DFT results

formula, case, method, remark, optical dielectric constant normal to the c-axis, optical dielectric constant along the c-axis
wurtzite AlN co-doped with Mg (8.33% of cation sites) and Hf (8.33% of cation sites), "(0001)-oriented film at +1% biaxial strain, single Al₄₀Mg₄Hf₄N₄₈ special quasirandom structure", PBEsol, the same calculation in r2SCAN+rVV10 missed its lab check, 4.91, 5.21
wurtzite Al₀.₆₇Sc₀.₃₃N alloyed with Y at 8.33% of the cation sites, "(0001)-oriented film at 0% biaxial strain, single Al₂₈Sc₁₆Y₄N₄₈ special quasirandom structure", r²SCAN+rVV10, this method missed its lab check, 5.21, 5.40
wurtzite AlN co-doped with Ca (16.7% of cation sites) and Ti (16.7% of cation sites), "(0001)-oriented film at +2% biaxial strain, single Al₃₂Ca₈Ti₈N₄₈ special quasirandom structure", PBEsol, the same calculation in r2SCAN+rVV10 missed its lab check, 5.71, 5.98
wurtzite GaN co-doped with Mg (4.17% of cation sites) and Ge (4.17% of cation sites), "relaxed lattice parameters and positions (zero stress), one Ga₄₄Mg₂Ge₂N₄₈ SQS, no configurational averaging", r²SCAN+rVV10, this method missed its lab check, 5.35, 5.51